Simulation summary

Q: What does r²SCAN give for Y2HfZrRh12 (I4/mmm)?
A: The volume per atom is 16 Å³/atom.